First-principles data

* zinc-blende GaAs (space group F-43m), -1% uniaxial strain along [110]: WC elastic strain energy 0.793 meV/atom, applied uniaxial stress (σ > 0 for tension) -1.112 GPa
* CaAlSiH (space group P3m1), -2% biaxial strain in the (0001) plane: PET-OMAD-S (machine-learned potential) elastic strain energy 7.242 meV/atom, average of the two in-plane principal stresses (tension taken as positive) -3.526 GPa
* trigonal Mg2SrSb2 (space group P-3m1), -2% biaxial strain in the (0001) plane: PET-OMat-S+D3(BJ) (machine-learned potential) elastic strain energy 6.731 meV/atom, average of the two in-plane principal stresses (tension taken as positive) -1.890 GPa
* cubic Ta (space group Im-3m), +0.5% biaxial strain in the (001) plane: spline MEAM (force field) elastic strain energy 0.759 meV/atom, average of the two in-plane principal stresses (tension taken as positive) 1.302 GPa
* zinc-blende AlAs, +2% biaxial strain in the (111) plane, other dimensions held: GFN1-xTB (tight binding) elastic strain energy 7.883 meV/atom, average of the two in-plane principal stresses (tension taken as positive) 2.800 GPa
* orthorhombic B2NP (space group Amm2), -4.5% uniaxial strain along [100], other dimensions held: GFN1-xTB (tight binding) elastic strain energy 35.00 meV/atom, applied uniaxial stress (σ > 0 for tension) -24.63 GPa
* rock-salt LiI, +2% uniaxial strain along [001], other dimensions held: DFT-PBE elastic strain energy 1.112 meV/atom, applied uniaxial stress (σ > 0 for tension) 0.617 GPa
* 3C-SiC, +4.5% uniaxial strain along [111], other dimensions held: DFT (LDA) elastic strain energy 32.58 meV/atom, applied uniaxial stress (σ > 0 for tension) 22.79 GPa